Simulation summary

## clean W(110), reaction HfCl4 → HfCl3* + Cl* at a full inhibitor layer of trimethoxy(propyl)silane (bound by Si(nPr)(OMe)3 → SiC5H13O2* + CH2O* + ½ H2; 2.0 per nm²), 1.48 nm² slab cell, gas phase at 10 Pa
transition-state theory on rev-vdW-DF2//r2SCAN+rVV10 results
remark: not checked against measurements; a lower path may exist; from a constrained structure, not a true saddle; the inhibitors move aside, over an unknown barrier; the top may be a constrained point on the way into the layer; with estimated vibrations
Arrhenius activation energy of the reaction from the adsorbed state (250 °C): 1.39 eV
log10 of the rate constant of the reaction from the adsorbed state in s⁻¹ (250 °C): 0.0
log10 of the reverse rate constant in s⁻¹ (250 °C): 5.1
log10 of the forward rate per site in s⁻¹, ignoring the reverse reaction (250 °C): -0.1

## AlN(0001) with 75% of the surface Al atoms bearing NH₂ and 25% bearing NH₃, reaction Ru(PhEt)(Et-chd) → Ru(PhEt)* + Et-chd (Ru(PhEt)(Et-chd) = (1-ethyl-1,4-cyclohexadiene)(ethylbenzene)ruthenium), 1.00 nm² slab cell, gas phase at 10 Pa
transition-state theory on r2SCAN+rVV10 results
remark: this method missed its lab check on sticking probabilities; a lower path may exist; an upper limit; crowded by its periodic images; from a constrained structure, not a true saddle; the polar slab has an unscreened field; with estimated vibrations
Arrhenius activation energy of the reaction from the adsorbed state (250 °C): 2.13 eV
log10 of the prefactor of the reaction from the adsorbed state in s⁻¹ (250 °C): 10.5
log10 of the rate constant of the reaction from the adsorbed state in s⁻¹ (250 °C): -10.1

## clean Cu(111), reaction RuO4 → RuO3* + O* at a full inhibitor layer of pyrrole (bound by pyrrole → C4H4N* + ½ H2; 4.0 per nm²), less one molecule per cell,, 1.48 nm² slab cell, gas phase at 10 Pa
transition-state theory on optB88-vdW//r2SCAN+rVV10 results
remark: not checked against measurements; with estimated vibrations
Arrhenius activation energy of the reaction from the adsorbed state (250 °C): 1.10 eV
log10 of the rate constant of the reaction from the adsorbed state in s⁻¹ (250 °C): 2.6
log10 of the forward rate per site in s⁻¹, ignoring the reverse reaction (250 °C): 2.6

## amorphous Si₃N₄ surface with 4.3 NH₂ nm⁻² and 4.3 NH nm⁻², reaction N-H* + SiH2(NEt2)2 → N-SiH2(NEt2)* + HNEt2 (SiH2(NEt2)2 = bis(diethylamino)silane), 2.33 nm² slab cell, gas phase at 10 Pa
transition-state theory on HSE06-D3(BJ)//r2SCAN+rVV10 results
remark: r2SCAN+rVV10 missed its lab check on sticking probabilities; its edge-sharing tetrahedra may be unusually reactive; one patch of a glass that a learned potential made; the slab has a lower form
Arrhenius activation energy of the reaction from the adsorbed state (250 °C): 1.25 eV
log10 of the rate constant of the reaction from the adsorbed state in s⁻¹ (250 °C): -0.6
log10 of the reverse rate constant in s⁻¹ (250 °C): -2.9
log10 of the reaction probability per collision (250 °C): -10.8

## clean TiN(100), reaction Zr(NMe2)4 → C8H23N4Zr* + H* (by C-H scission, on the surface's metal atoms; Zr(NMe2)4 = tetrakis(dimethylamido)zirconium) at a full inhibitor layer of aniline (bound by aniline → C6H6N* + ½ H2; 4.5 per nm²), 1.78 nm² slab cell, gas phase at 10 Pa
transition-state theory on optB88-vdW//r2SCAN+rVV10 results
remark: not checked against measurements; a higher saddle may lie on the way; an unconfirmed saddle; its electronic state is in doubt; with estimated vibrations
Arrhenius activation energy of the reaction from the adsorbed state (250 °C): 2.86 eV
log10 of the rate constant of the reaction from the adsorbed state in s⁻¹ (250 °C): -20.1

## amine-functionalized monoclinic HfO₂(001) bearing 3.8 bridging NH₂ and 3.8 bridging OH groups per square nanometer, reaction NH2* + BuSH → SBu* + NH3 (BuSH = butanethiol), 1.06 nm² slab cell, gas phase at 10 Pa
transition-state theory on ωB97M-V//r2SCAN+rVV10 results
remark: r2SCAN+rVV10 missed its lab check on sticking probabilities; the slab has a lower form
Arrhenius activation energy of the reaction from the adsorbed state (250 °C): 0.63 eV
log10 of the rate constant of the reaction from the adsorbed state in s⁻¹ (250 °C): 6.5
log10 of the reverse rate constant in s⁻¹ (250 °C): 9.8
log10 of the reaction probability per collision (250 °C): -3.6

## amorphous SiO₂ with 4.1×10¹⁴ OH/cm², reaction O-H* + Hf(NMe2)4 → O-Hf(NMe2)3* + HNMe2 (Hf(NMe2)4 = tetrakis(dimethylamido)hafnium) at a full inhibitor layer of dichlorodimethylsilane (bound by SiMe2Cl2 + H* → SiC2H6Cl* + HCl; 2.8 per nm²), less one molecule per cell,, 1.45 nm² slab cell, gas phase at 10 Pa
transition-state theory on r2SCAN+rVV10 results
remark: not checked against measurements; from a constrained structure, not a true saddle; one patch of a glass that a learned potential made; the slab has a lower form; with estimated vibrations
Arrhenius activation energy of the reaction from the adsorbed state (250 °C): 0.05 eV
log10 of the prefactor of the reaction from the adsorbed state in s⁻¹ (250 °C): 9.9
log10 of the rate constant of the reaction from the adsorbed state in s⁻¹ (250 °C): 9.4
log10 of the reverse rate constant in s⁻¹ (250 °C): 2.3
log10 of the reaction probability per collision (250 °C): -2.9

## amorphous Ta2O5 with 4.7 OH per nm², reaction O-H* + Ru(acac)3 → O-Ru(acac)2* + Hacac (Ru(acac)3 = tris(acetylacetonato)ruthenium), 1.27 nm² cell, gas at 10 Pa
transition-state theory on r2SCAN+rVV10 results
remark: this method missed its lab check on sticking probabilities; crowded by its periodic images; one patch of a glass that a learned potential made; the slab has a lower form
Arrhenius activation energy of the reaction from the adsorbed state (250 °C): 1.71 eV
log10 of the prefactor of the reaction from the adsorbed state in s⁻¹ (250 °C): 13.6
log10 of the rate constant of the reaction from the adsorbed state in s⁻¹ (250 °C): -2.8
log10 of the reverse rate constant in s⁻¹ (250 °C): 0.3
log10 of the reaction probability per collision (250 °C): -6.9

## amorphous Al₂O₃ slab with a surface OH density of 7.2 nm⁻² after a single ligand exchange between (NtBu)2(NMe2)2Mo and O-H* giving O-Mo(NtBu)2(NMe2)* and Me2NH, reaction Mo(NtBu)2(NMe2)* + H2 → MoH(NtBu)2* + HNMe2, 2.22 nm² slab cell, gas phase at 10 Pa
transition-state theory on r2SCAN+rVV10 results
remark: not checked against measurements; one patch of a glass that a learned potential made; the precursor's own reaction is doubtful; the slab has a lower form
Arrhenius activation energy of the reaction from the adsorbed state (250 °C): 1.29 eV
log10 of the prefactor of the reaction from the adsorbed state in s⁻¹ (250 °C): 10.5
log10 of the rate constant of the reaction from the adsorbed state in s⁻¹ (250 °C): -1.9
log10 of the reverse rate constant in s⁻¹ (250 °C): 3.7
Arrhenius activation energy of desorption of the gaseous product (250 °C): 1.09 eV
log10 of the prefactor of desorption of the gaseous product in s⁻¹ (250 °C): 18.3

## clean Ru(0001), reaction Ru(EtCp)(NC4H4) → C11H12NRu* + H* (by C-H scission; Ru(EtCp)(NC4H4) = (ethylcyclopentadienyl)(pyrrolyl)ruthenium) at a full inhibitor layer of aniline (bound by aniline → C6H6N* + ½ H2; 1.9 per nm²), 1.57 nm² slab cell, gas phase at 10 Pa
transition-state theory on rev-vdW-DF2//r2SCAN+rVV10 results
remark: not checked against measurements; a spectator ligand has slipped on or left its metal; the inhibitors move aside, over an unknown barrier; with estimated vibrations
Arrhenius activation energy of the reaction from the adsorbed state (250 °C): 0.71 eV
log10 of the rate constant of the reaction from the adsorbed state in s⁻¹ (250 °C): 6.3
log10 of the reaction probability per collision (250 °C): 0.0

## Cu2O(100) with 5.6 bridging OH per nm² (a model of copper's native oxide), carrying the product of Mo(CO)6 → Mo(CO)5* + CO, reaction Mo(CO)5* + H2 → Mo(CO)5(H2) (which leaves the surface), 1.43 nm² slab cell, gas phase at 10 Pa
transition-state theory on optB88-vdW//r2SCAN+rVV10 results
remark: not checked against measurements; an upper limit
Arrhenius activation energy of the reaction from the adsorbed state (250 °C): 0.76 eV
log10 of the rate constant of the reaction from the adsorbed state in s⁻¹ (250 °C): 3.6
log10 of the reverse rate constant in s⁻¹ (250 °C): 10.5
log10 of the reaction probability per collision (250 °C): -8.4

## bare Mo(110), reaction Mo(CO)6 → Mo(CO)5* + CO* at a full inhibitor layer of 2,2,6,6-tetramethyl-3,5-heptanedione (enol) (bound by Hthd → C11H19O2* + ½ H2; 1.3 per nm²), 1.54 nm² cell, gas at 10 Pa
transition-state theory on r2SCAN+rVV10 results
remark: not checked against measurements; from a constrained structure, not a true saddle; the rate leaves out the wait in a deeper state, so may be far too fast; the top may be a constrained point on the way into the layer; with estimated vibrations
Arrhenius activation energy of the reaction from the adsorbed state (250 °C): 0.16 eV
log10 of the prefactor of the reaction from the adsorbed state in s⁻¹ (250 °C): 13.5
log10 of the rate constant of the reaction from the adsorbed state in s⁻¹ (250 °C): 11.9
log10 of the reverse rate constant in s⁻¹ (250 °C): -28.9
log10 of the reaction probability per collision (250 °C): -1.8

## Si(100)-(2×1) with H-Si-Si-H surface dimers (one H per dimer atom), reaction Si-H* + hexyne → Si-(hexyne·H)* (hexyne = 3-hexyne), 1.18 nm² slab cell, gas phase at 10 Pa
transition-state theory on HSE06-D3(BJ)//r2SCAN+rVV10 results
remark: r2SCAN+rVV10 missed its lab check on sticking probabilities; a higher saddle may lie on the way; an unconfirmed saddle
Arrhenius activation energy of the reaction from the adsorbed state (250 °C): 1.24 eV
log10 of the rate constant of the reaction from the adsorbed state in s⁻¹ (250 °C): -0.6
log10 of the reverse rate constant in s⁻¹ (250 °C): -14.8
log10 of the reaction probability per collision (250 °C): -13.4

## bare Pt(111), reaction MoCl5 → MoCl4* + Cl* at a full inhibitor layer of acetylacetone (enol) (bound by Hacac → C5H7O2* + ½ H2; 2.4 per nm²), less one molecule per cell,, 1.67 nm² cell, gas at 10 Pa
transition-state theory on r2SCAN+rVV10 results
remark: not checked against measurements; with estimated vibrations
Arrhenius activation energy of the reaction from the adsorbed state (400 °C): 0.39 eV
log10 of the prefactor of the reaction from the adsorbed state in s⁻¹ (400 °C): 13.2
log10 of the rate constant of the reaction from the adsorbed state in s⁻¹ (400 °C): 10.3
log10 of the reverse rate constant in s⁻¹ (400 °C): 10.5
log10 of the forward rate per site in s⁻¹, ignoring the reverse reaction (400 °C): 4.1